Computed values

formula, system, functional, remark, molecular desorption activation energy from the local Arrhenius slope at 250 °C [eV], log10 of the molecular desorption rate constant in s⁻¹ at 150 °C, log10 of the molecular desorption rate constant in s⁻¹ at 250 °C, log10 of the molecular desorption rate constant in s⁻¹ at 350 °C
"methylated a-SiO2 representing SiOCH, with surface densities of 2.8 nm⁻² for Si-CH3 and 1.4 nm⁻² for OH", "tetrakis(dimethylamido)hafnium adsorbed on a full inhibitor layer of butylphosphonic acid (bound by BuPO3H2 + OH* → PC4H10O3* + H2O; 0.7 per nm²), 1.45 nm² cell", transition-state theory on optB88-vdW//r2SCAN+rVV10, not checked against measurements; one patch of a glass that a learned potential made; the slab may have a lower form; with estimated vibrations, 0.95, 7.8, 10.0, 11.4